{"compound": "gas-phase dissociative electron attachment e⁻ + Ag(dmae) → Ag⁻ + dmae", "system": "dmae: 2-dimethylaminoethoxo", "method": "CCSD(T)//ωB97X-D3(BJ)", "remark": "not checked against measurements", "thermochemical threshold energy at 0 K [eV]": 1.07}
{"compound": "gas-phase ion-pair formation e⁻ + TeCl(NMe2) → TeCl⁻ + NMe2⁺ (rearranged) + e⁻", "method": "CCSD(T)//ωB97X-D3(BJ)", "remark": "not checked against measurements", "thermochemical threshold energy at 0 K [eV]": 5.44}
{"compound": "gas-phase ion-pair formation e⁻ + InCl2(hmds) → InCl(hmds)⁺ + Cl⁻ + e⁻", "system": "hmds: bis(trimethylsilyl)amido", "method": "PBE0-D3(BJ)//ωB97X-D3(BJ)", "remark": "not checked against measurements", "thermochemical threshold energy at 0 K [eV]": 6.89}
{"compound": "gas-phase dissociative ionization e⁻ + SiCl3(iPr-amd) → SiCl2(iPr-amd)⁺ + Cl + 2 e⁻", "system": "iPr-amd: N,N'-diisopropylacetamidinato", "method": "ωB97M-V//ωB97X-D3(BJ)", "remark": "not checked against measurements", "thermochemical threshold energy at 0 K [eV]": 9.08}
{"compound": "gas-phase dissociative ionization e⁻ + Zr(NCO)(NMe2)3 → Zr(NCO)(NMe2)2⁺ + NMe2 + 2 e⁻", "method": "ωB97M-V//ωB97X-D3(BJ)", "remark": "not checked against measurements", "thermochemical threshold energy at 0 K [eV]": 9.72}
{"compound": "gas-phase DEA pathway of Cr(CO)₄(NH₃) with Cr(CO)₄⁻ as the ionic fragment and NH₃ as the neutral fragment", "method": "B2GP-PLYP-D3(BJ)//ωB97X-D3(BJ)", "remark": "not checked against measurements; spin-contaminated", "thermochemical threshold energy at 0 K [eV]": -0.15}
{"compound": "gas-phase dissociative ionization e⁻ + BH(tBu)2 → BH(tBu)⁺ (rearranged) + tBu + 2 e⁻", "method": "ωB97M-V//ωB97X-D3(BJ)", "remark": "not checked against measurements", "thermochemical threshold energy at 0 K [eV]": 9.70}
{"compound": "gas-phase dissociative ionization e⁻ + VCl3(NMe2) → VCl3 + NMe2⁺ (rearranged) + 2 e⁻", "method": "B2GP-PLYP-D3(BJ)//ωB97X-D3(BJ)", "remark": "not checked against measurements; spin-contaminated", "thermochemical threshold energy at 0 K [eV]": 8.01}
{"compound": "gas-phase dissociative ionization e⁻ + Cu(nacnac)(N2) → Cu(nacnac)⁺ + N2 + 2 e⁻", "system": "nacnac: N,N'-dimethyl-2,4-pentanediiminato", "method": "ωB97M-V//ωB97X-D3(BJ)", "remark": "not checked against measurements", "thermochemical threshold energy at 0 K [eV]": 7.10}
{"compound": "the gas-phase dissociative ionization e⁻ + SiMe3(tBu) → SiMe2(tBu)⁺ + CH3 + 2 e⁻", "method": "CCSD(T)//ωB97X-D3(BJ)", "remark": "not checked against measurements", "thermochemical threshold energy at 0 K [eV]": 10.05}
{"compound": "the gas-phase dissociative ionization e⁻ + YCp2(SiH3) → YCp(SiH3) + Cp⁺ + 2 e⁻", "method": "ωB97M-V//ωB97X-D3(BJ)", "remark": "not checked against measurements", "thermochemical threshold energy at 0 K [eV]": 13.14}
{"compound": "gas-phase dissociative ionization e⁻ + LaCl₃(thf) → LaCl₂(thf) + Cl⁺ + 2 e⁻", "system": "thf: tetrahydrofuran", "method": "B2GP-PLYP-D3(BJ)//ωB97X-D3(BJ)", "remark": "not checked against measurements", "thermochemical threshold energy at 0 K [eV]": 18.53}
{"compound": "EI fragmentation ZrF₄(C₂H₄) + e⁻ → [C₂H₄]⁺ + ZrF₄ + 2e⁻ (gas phase)", "method": "CCSD(T)//ωB97X-D3(BJ)", "remark": "not checked against measurements", "thermochemical threshold energy at 0 K [eV]": 10.78}
{"compound": "the gas-phase dissociative ionization e⁻ + WF4(OH) → WF4⁺ + OH + 2 e⁻", "method": "CCSD(T)//ωB97X-D3(BJ)", "remark": "not checked against measurements", "thermochemical threshold energy at 0 K [eV]": 13.00}
{"compound": "gas-phase dissociative ionization e⁻ + MnCp(CO)(PH3) → MnCp(CO)⁺ + PH3 + 2 e⁻", "method": "PBE0-D3(BJ)//ωB97X-D3(BJ)", "remark": "not checked against measurements; a ground state's spin is unsure", "thermochemical threshold energy at 0 K [eV]": 6.80}
{"compound": "gas-phase dissociative electron attachment e⁻ + LaH(OEt)2 → La(OEt)2⁻ + H", "method": "B2GP-PLYP-D3(BJ)//ωB97X-D3(BJ)", "remark": "not checked against measurements", "thermochemical threshold energy at 0 K [eV]": 2.04}
{"compound": "gas-phase dissociative electron attachment e⁻ + W(O)Et4 → W(O)Et3⁻ + C2H5", "method": "ωB97M-V//ωB97X-D3(BJ)", "remark": "not checked against measurements", "thermochemical threshold energy at 0 K [eV]": 0.83}
{"compound": "the gas-phase dissociative ionization e⁻ + GaMe3(py) → GaMe3⁺ + pyridine + 2 e⁻", "system": "py: pyridine", "method": "PBE0-D3(BJ)//ωB97X-D3(BJ)", "remark": "not checked against measurements", "thermochemical threshold energy at 0 K [eV]": 9.21}
{"compound": "electron-impact ionization of gaseous GaCl₂(hmds) with loss of the hmds ligand as a neutral, giving GaCl₂⁺ and 2 outgoing electrons", "system": "hmds: bis(trimethylsilyl)amido", "method": "r²SCAN-D4//ωB97X-D3(BJ)", "remark": "not checked against measurements", "thermochemical threshold energy at 0 K [eV]": 11.97}
{"compound": "gas-phase dissociative electron attachment e⁻ + Ir(NMe2)2 → Ir(NMe2)⁻ + NMe2", "method": "CCSD(T)//ωB97X-D3(BJ)", "remark": "not checked against measurements", "thermochemical threshold energy at 0 K [eV]": 2.58}
{"compound": "gas-phase dissociative electron attachment e⁻ + Mg(OH)(Me-amd) → Mg(Me-amd) + OH⁻", "system": "Me-amd: N,N'-dimethylacetamidinato", "method": "ωB97M-V//ωB97X-D3(BJ)", "remark": "not checked against measurements", "thermochemical threshold energy at 0 K [eV]": 3.26}
{"compound": "the gas-phase ion-pair formation e⁻ + Sb(tBu)Cl2 → SbCl2⁻ + tBu⁺ + e⁻", "method": "r²SCAN-D4//ωB97X-D3(BJ)", "remark": "not checked against measurements; a ground state's spin is unsure", "thermochemical threshold energy at 0 K [eV]": 7.01}
{"compound": "gas-phase dissociative ionization e⁻ + Sc(SiMe3)Cl2 → ScCl2⁺ + SiMe3 + 2 e⁻", "method": "CCSD(T)//ωB97X-D3(BJ)", "remark": "not checked against measurements", "thermochemical threshold energy at 0 K [eV]": 9.55}
{"compound": "gas-phase dissociative electron attachment e⁻ + LaEt3 → LaEt2⁻ (rearranged) + C2H5", "method": "r²SCAN-D4//ωB97X-D3(BJ)", "remark": "not checked against measurements", "thermochemical threshold energy at 0 K [eV]": 1.95}
{"compound": "gas-phase dissociative electron attachment e⁻ + Pd(OH)(hfac) → Pd(hfac)⁻ + OH", "system": "hfac: hexafluoroacetylacetonato", "method": "PBE0-D3(BJ)//ωB97X-D3(BJ)", "remark": "not checked against measurements", "thermochemical threshold energy at 0 K [eV]": 0.58}
{"compound": "gas-phase dissociative electron attachment e⁻ + Ti(tBu)(OMe)3 → Ti(OMe)3⁻ + tBu", "method": "B2GP-PLYP-D3(BJ)//ωB97X-D3(BJ)", "remark": "not checked against measurements", "thermochemical threshold energy at 0 K [eV]": 2.24}
{"compound": "the gas-phase ion-pair formation e⁻ + ZnEt2(OH2) → ZnEt(OH2)⁺ + C2H5⁻ + e⁻", "method": "CCSD(T)//ωB97X-D3(BJ)", "remark": "not checked against measurements", "thermochemical threshold energy at 0 K [eV]": 8.65}
{"compound": "the gas-phase dissociative electron attachment e⁻ + Fe(dmbd)(CO)3 → Fe(CO)3⁻ + dmbd", "system": "dmbd: 2,3-dimethylbutadiene", "method": "r²SCAN-D4//ωB97X-D3(BJ)", "remark": "not checked against measurements; the double hybrid and the other functionals disagree; a ground state's spin is unsure", "thermochemical threshold energy at 0 K [eV]": 0.86}
{"compound": "gas-phase dissociative electron attachment e⁻ + Hnacnac → CH3NHCCHC(CH3)NCH3⁻ + CH3", "system": "parent molecule: N,N'-dimethyl-2,4-pentanediimine (enamine)", "method": "CCSD(T)//ωB97X-D3(BJ)", "remark": "not checked against measurements", "thermochemical threshold energy at 0 K [eV]": 2.95}
{"compound": "gas-phase dissociative ionization e⁻ + BMe2(NiPr2) → BMe(NiPr2) + CH3⁺ + 2 e⁻", "method": "PBE0-D3(BJ)//ωB97X-D3(BJ)", "remark": "not checked against measurements", "thermochemical threshold energy at 0 K [eV]": 14.07}
{"compound": "gas-phase dissociative ionization e⁻ + Mg(EtCp)F → MgF + EtCp⁺ + 2 e⁻", "method": "ωB97M-V//ωB97X-D3(BJ)", "remark": "not checked against measurements; a ground state's spin is unsure", "thermochemical threshold energy at 0 K [eV]": 11.41}
{"compound": "gas-phase dissociative electron attachment e⁻ + TeMe(OtBu) → Te(OtBu)⁻ + CH3", "method": "ωB97M-V//ωB97X-D3(BJ)", "remark": "not checked against measurements", "thermochemical threshold energy at 0 K [eV]": 0.40}